Compound, Space group, System, Method, Remark, Result
"HfO₂(1̄11) (monoclinic, hydroxylated, 2.3 terminal OH nm⁻² + 2.3 bridging OH nm⁻²)", -, "W atom (in C8H19N2OW; bonded to 2 N and O, and to 2 O of the surface) of the adsorbed product of the step O-W(NtBu)2(NMe2)* + H2O → O-W(NtBu)2(OH)* + HNMe2 (earlier: W(NtBu)2(NMe2)2 binds at O-H and loses NMe2 as HNMe2), coverage 0.76 per nm²", r2SCAN ΔSCF on r2SCAN+rVV10 geometries, not checked against measurements; the product may have lower forms; less sure for a transition metal in a compound, core-level W 4f7/2 binding-energy shift (relative to W bonded to 4 N in gaseous W(NtBu)2(NMe2)2) 1.00 eV; initial-state part of the W 4f7/2 shift (relative to W bonded to 4 N in gaseous W(NtBu)2(NMe2)2) 1.91 eV; final-state (screening) part of the W 4f7/2 shift (relative to W bonded to 4 N in gaseous W(NtBu)2(NMe2)2) -0.91 eV
fluorine-terminated germanium (110) with one Ge-F bond per top-layer atom, -, "etch step (*Ge)GeF3 + *Ge-F → *Ge + *Ge + GeF4(g) (GeF4 leaving, with a neighbour's F; once the site has reacted with 2 F2), 1.36 nm² cell", r2SCAN+rVV10, "its k-points omit Γ, so the gap may be too wide", "highest occupied level of the slab relative to the vacuum level before reaction -7.70 eV; E_LUMO (slab, before reaction, vs. vacuum) -5.70 eV"
otherwise H-terminated Si(110), -, "band of the Si-H stretch of SiH bonded to Ge and two Si (one mode per cell) at the reacting site after the step B2H6(g) → BH3* + BH3(g) (at two bonded surface atoms (bare Ge and bare Ge)), 1.3 nm² cell", GGA-PBEsol, the product may have lower forms, harmonic frequency 2084 cm-1
gas-phase ligand exchange Rh(C2H4)2(acac) + AlCl3 → Rh(C2H4)2Cl + Al(acac)Cl2, -, acac: acetylacetonate, PBE0-D3(BJ)//ωB97X-D3(BJ), not checked against measurements, ΔrH(298 K) -85.7 kJ mol⁻¹
reactant complex of the gas-phase oxidative addition RhCp + HBr → RhHCpBr, -, triplet, ωB97X-D3(BJ), -, d(Br–H) for the bond broken by the reaction 1.43 angstrom; Br-H Mayer bond order (bond broken by the reaction) 0.94; r(Rh–Br) for the bond made in the reaction 2.52 angstrom; Rh–Br Mayer BO (bond made in the reaction) 0.43; r(Rh–H) for the bond made in the reaction 3.24 angstrom; Rh–H Mayer BO (bond made in the reaction) 0.00
wurtzite AlN, -, "Al-site Ta, charge 0, spin 1, about C3v symmetry, nucleus: Al with 4 N at 1.86 to 1.90 Å, 3.19 Å from the atom with the most spin, mean of 6 alike", DD-PBE0 on HSE06 geometries, the isotropic part lacks core polarization, ²⁷Al Fermi contact coupling A_iso 9.38 MHz; axial part b of the aluminum-27 hyperfine interaction (A∥ = A_iso + 2b) 0.75 MHz
Ga₂O₃ with an amorphous structure, -, "O atom (bonded to 3 Ga; 3.00 Å from the defect) at interstitial H (charge -1; as H on metal; nearest metals Ga at 1.5 Å, Ga at 2.5 Å, Ga at 2.8 Å, Ga at 3.2 Å and Ga at 3.4 Å)", r2SCAN meta-GGA, such values missed their lab check; a learned potential made the glass; usually not the lowest form at this charge, oxygen-17 quadrupolar coupling C_Q 3.42 MHz; quadrupolar asymmetry parameter ηQ 0.77
α-Al2O3, R-3c, "C on Al's site next to Zr on Al's site, charge -1, spin 1/2, about C1 symmetry, nucleus: O with 3 Al at 1.78 to 1.92 Å and 1 Zr at 2.82 Å, 2.7 Å from the atom with the most spin", HSE06 hybrid DFT, this charge is never the stable one, atomic p spin population ρp (PAW sphere) 0.006 electrons
ligand exchange in water (C₂H₇NO + [Cr(C₂H₈NO)(OH)(H₂O)₄]³⁺ ⇌ [Cr(C₂H₇NO)(C₂H₈NO)(OH)(H₂O)₂]³⁺ + 2 H₂O), -, "ligand, in any protonation state: ethanolamine", PBE0-D3(BJ)/SMD//B3LYP-D4 with no outer waters, the same calculation in ωB97M-V/SMD missed its lab check; the method's mean absolute error on like measurements is 10.0 log units, lg K for complex formation at 25 °C 9.4
wurtzite GaN, -, "interstitial F paired with Ga-site In, charge 0, spin 1/2, about C1 symmetry, nucleus: Ga with 4 N at 1.90 to 1.93 Å, 1.9 Å from the atom with the most spin", HSE06 hybrid DFT, this charge is never the stable one; the isotropic part lacks core polarization, A_iso(⁶⁹Ga) -107 MHz; ⁶⁹Ga anisotropic hyperfine parameter b (A∥ = a + 2b) 1.63 MHz
F_O in amorphous In-Zn oxide (In:Zn = 2:1), -, "at an O site originally bonded to Zn at 1.98 Å, In at 2.12 Å, In at 2.12 Å, In at 2.59 Å", HSE06 hybrid DFT, a learned potential made the glass; not checked against measurements; one site in one model, "Fermi level, counted upwards from the conduction band minimum, at which the ion takes two electrons and parts into a neutral O vacancy and a distant ion (charge +1) 1.38 eV"
alpha-quartz SiO₂, -, "interstitial K paired with Si-site Zr, charge 0, spin 1/2, about C1 symmetry", DD-PBE0 on HSE06 geometries, this charge is never the stable one, sum of K atomic spin populations 0.01 electrons; sum of O atomic spin populations 0.26 electrons; sum of Si atomic spin populations 0.01 electrons; sum of Zr atomic spin populations 0.72 electrons
(0001) face of titanium with one palladium atom incorporated substitutionally in its first atomic layer, -, -, BEEF-vdW on rescaled rev-vdW-DF2 geometries, "the same calculation in rev-vdW-DF2 missed its lab check on pure metals; magnetic, but relaxed without spin", "substitutional formation energy E_form (Pd supplied by solid palladium, Ti removed to solid titanium) -1.45 eV; ΔE_seg (this site minus the equivalent site at 4.5 Å depth) -0.60 eV"
amorphous Ga-Zn oxide (Ga:Zn = 5:1), -, "O atom (bonded to 3 Ga; 2.81 Å from the defect) at an O vacancy (charge +2; the missing O was bonded to 3 Ga; nearest metals Ga at 1.7 Å, Ga at 2.4 Å, Ga at 2.7 Å, Ga at 2.9 Å and Ga at 3.2 Å)", r2SCAN meta-GGA, such values missed their lab check; a learned potential made the glass, oxygen-17 quadrupolar coupling C_Q 5.24 MHz; quadrupolar asymmetry parameter ηQ 0.53
one cobalt adatom on a 1×1 commensurate copper overlayer two atomic layers thick on Rh(111), -, -, GGA-PBEsol, the same calculation in r2SCAN+rVV10 missed its lab check on metal adatoms; the added element's arrangement is assumed, "adatom adsorption energy, E_ads = E(slab+atom) − E(slab) − E(atom) -3.365 eV"
AlAs, F4̄3m, "in uniaxial strain normal to (111), lateral lattice held", RPBE, not checked against measurements, "theoretical strength in uniaxial strain, taken at the first true-stress peak 11.8 GPa; engineering tensile strain at peak stress 15 %"
In_Ni in the outermost plane of the ferromagnetic Ni(100) surface, -, -, BEEF-vdW on rescaled rev-vdW-DF2 geometries, the same calculation in rev-vdW-DF2 missed its lab check on pure metals, "substitution energy ΔE_sub (In source: InH₃ gas minus 3/2 H₂, Ni sink: bulk ferromagnetic Ni) -3.29 eV; ΔE_seg (this site minus the equivalent site at 5.2 Å depth) -1.56 eV"
zircon-type ZrSiO₄, -, "O-site F paired with Si-site Al, in its lowest form at each charge", DD-r2SCAN, the supercell may bias an open shell's anisotropy; not checked against measurements, "gradient of formation energy against tensile biaxial strain, (001) plane, charge +1, p-type limit (EF at VBM) -54 meV/%; dE_f/dε for uniaxial stress ∥ [100] (ε > 0 in tension, q = +1, EF = E_VBM, min. over orientations) -34 meV/%; maximum strain derivative of the defect formation energy over orientations, uniaxial tension along [100], charge state +1, Fermi level at the VBM -17 meV/%"
the second intermediate in the aqueous cleavage of the Si-N bond of Si(NH2)(OH)2-N(SiH3)2 (a cluster model of silicon nitride) by water (helped by NH3), -, "3 further explicit waters, etchant at 1 mol/L, associative path; at this point: adduct", B3LYP-D4/C-PCM, -, length of the Si–N bond to the leaving group 1.768 angstrom
"Ni(CH₂CHCH₂)₂* → Ni(CH₂CHCH₂)(CH₂CHCH)* + H* step on Ni-terminated δ-Ni₂Si(100), indexed with b < a < c, at an I precoverage of 4.8 nm⁻²", -, 1.05 nm² cell, optB88-vdW//rev-vdW-DF2, the same calculation in rev-vdW-DF2 missed its lab check on clean surfaces' barriers; it binds differently on the clean surface, "change in transition-state energy from the clean surface, with both energies relative to the gas 1.98 eV"
anatase TiO₂(001) ALD starting surface with 4.7 terminal hydroxyls (OH) per nm², -, "reaction O-Ti(OiPr)3* → O-TiH(OiPr)2* + Me2C=O (β-hydride elimination; following O-H* + Ti(OiPr)4 → O-Ti(OiPr)3* + iPrOH; the grafted Ti is bonded to one O and one OH of the surface), 1.28 nm² cell", r2SCAN+rVV10, the saddle may be that of another motion, ΔE_ZPE of activation -0.16 eV
amorphous Ga-Zn oxide (Ga:Zn = 1:1), -, "O atom (neighbours Ga at 1.83 Å (which has 4 O), Zn at 1.92 Å (4 O), Zn at 2.00 Å (3 O); 3.23 Å from the defect) at an O vacancy (charge 0; the missing O was bonded to 4 Zn; nearest metals Zn at 1.8 Å, Zn at 1.8 Å, Zn at 1.9 Å, Zn at 3.0 Å and Ga at 3.3 Å)", LAK with a full core hole on r2SCAN geometries, such values missed their lab check; a learned potential made the glass, O K-edge absorption onset shift relative to the same atom without the defect -0.63 eV; centre-of-gravity shift of the O K-edge absorption spectrum with respect to the same atom in the defect-free cell 0.03 eV
"MFM capacitor at V = 0 (film: Pca21 HfO₂ (001), both electrodes: Pd (111))", -, "8 cation planes thick, fcc Pd strained to fit the film, abrupt single-domain model, polarization counted from cubic fluorite", RPBE on r2SCAN+rVV10 geometries, not checked against measurements; the electrode is strained by up to 5.3%; an electrode reconstructed, out-of-plane internal field E_int in the film (positive if parallel to the polarization) 4.0 MV/cm
Cu₂Al₃, P3̄m1, "freestanding 0.2 nm (112̄0) film, 1 atomic layer, 300 K, current along [1-100]", PBEsol on rescaled r2SCAN geometries, not checked against measurements, ballistic conductance per unit width for a Fermi level shift of -0.2 eV 3.06 G₀/nm; ballistic conductance per unit width for a Fermi level shift of -0.1 eV 2.81 G₀/nm; ballistic conductance per unit width for a Fermi level shift of +0.1 eV 2.37 G₀/nm; ballistic conductance per unit width for a Fermi level shift of +0.2 eV 1.94 G₀/nm